Calculated properties

Formula & Symmetry & Functional & Calculated lowest direct band-gap energy E_dir [eV] \\
\hline
LuCl3 & Pmmn & vdW-DF & 3.694 \\
rhombohedral lutetium oxyfluoride & R-3m & DD-RSH-CAM & 8.930 \\